DFT results

LAK gives L12 ZrRh₃ (space group Pm-3m, no. 221) (remark: not checked against measurements) a specific Sharvin conductance, (001) plane of 0.972 ×10¹⁵ S/m², a specific Sharvin conductance, (110) plane of 1.00 ×10¹⁵ S/m², a specific Sharvin conductance, (111) plane of 1.04 ×10¹⁵ S/m² and a direction-averaged specific Sharvin conductance of 1.01 ×10¹⁵ S/m².

r2SCAN gives Au₂Al (space group Pnma, no. 62) (at the r2SCAN equilibrium geometry, lattice constants ordered b < a < c) a specific Sharvin conductance, (111) plane of 0.551 ×10¹⁵ S/m².

LAK gives MgNi₃B₂ (space group P6₄22, no. 181) (structure optimized with r2SCAN) a specific Sharvin conductance, (0001) plane of 0.222 ×10¹⁵ S/m², a specific Sharvin conductance, (10-10) plane of 0.139 ×10¹⁵ S/m², a specific Sharvin conductance, (11-20) plane of 0.142 ×10¹⁵ S/m² and a specific Sharvin conductance, (10-11) plane of 0.169 ×10¹⁵ S/m².

PBEsol predicts that LuAuGe (space group P6₃mc, no. 186) (structure optimized with r2SCAN) has a specific Sharvin conductance, (0001) plane of 0.0664 ×10¹⁵ S/m², a specific Sharvin conductance, (10-10) plane of 0.0951 ×10¹⁵ S/m², a specific Sharvin conductance, (11-20) plane of 0.0984 ×10¹⁵ S/m² and a specific Sharvin conductance, (10-11) plane of 0.0914 ×10¹⁵ S/m².

LAK predicts that Hf₂Pd₂In (space group P4/mbm, no. 127) (structure optimized with r2SCAN) has a specific Sharvin conductance, (001) plane of 0.714 ×10¹⁵ S/m², a specific Sharvin conductance, (100) plane of 0.282 ×10¹⁵ S/m², a specific Sharvin conductance, (110) plane of 0.259 ×10¹⁵ S/m², a specific Sharvin conductance, (101) plane of 0.663 ×10¹⁵ S/m² and a specific Sharvin conductance, (111) plane of 0.625 ×10¹⁵ S/m².

HSE06 predicts that Lu₂Ni₃Si₅ (space group Ibam, no. 72) (crystal structure from r2SCAN, cell edges c, a, b in order of increasing length) has a specific Sharvin conductance, (111) plane of 0.349 ×10¹⁵ S/m².

PBEsol predicts that L12 HfIr₃ (remark: not checked against measurements) has a specific Sharvin conductance, (001) plane of 0.973 ×10¹⁵ S/m², a specific Sharvin conductance, (110) plane of 0.945 ×10¹⁵ S/m², a specific Sharvin conductance, (111) plane of 0.952 ×10¹⁵ S/m² and a direction-averaged specific Sharvin conductance of 0.958 ×10¹⁵ S/m².

PBEsol predicts that Y₃Ni₆Ga₂ (space group Im-3m, no. 229) (structure optimized with r2SCAN) has a specific Sharvin conductance, (001) plane of 0.306 ×10¹⁵ S/m², a specific Sharvin conductance, (110) plane of 0.311 ×10¹⁵ S/m² and a specific Sharvin conductance, (111) plane of 0.314 ×10¹⁵ S/m².